Computed values

[HSE06] monoclinic hafnium dioxide (space group P21/c), aluminum incorporated on the hafnium sublattice (Al_Hf), charge 0, spin 1/2, about C1 symmetry, nucleus: O with 1 Al at 1.93 Å and 2 Hf at 2.02 to 2.04 Å, 2.66 Å from the atom with the most spin (remark: a lower, rearranged state exists): isotropic ¹⁷O hyperfine coupling a = -2.34 MHz, axial ¹⁷O hyperfine coupling b (A∥ = a + 2b) = -3.99 MHz, quadrupole coupling eQVzz/h of ¹⁷O = -0.66 MHz, field-gradient asymmetry η = 0.28, net spin on the atom (in its Voronoi cell) = 0.020 electrons, net p spin on the atom (in its PAW sphere) = 0.019 electrons
[HSE06] β-gallia (space group C2/m), interstitial oxygen (O_i), charge -1, spin 1/2, about Ci symmetry, nucleus: O with 2 Ga at 2.00 Å and 2 O at 2.13 Å, part of the defect and with the most spin (remark: this charge is never the stable one): isotropic ¹⁷O hyperfine coupling a = -44.2 MHz, axial ¹⁷O hyperfine coupling b (A∥ = a + 2b) = -117 MHz, quadrupole coupling eQVzz/h of ¹⁷O = -10.0 MHz, field-gradient asymmetry η = 0.68, net spin on the atom (in its Voronoi cell) = 0.698 electrons, net s spin on the atom (in its PAW sphere) = 0.011 electrons